| compound | space group | functional | density ρ [g/cm^3] | formation energy ΔEcp relative to the most competing phases [meV/atom] |
|---|---|---|---|---|
| Mg2Co3O8 | No. 2 | r2SCAN+U | 4.66 | 90 |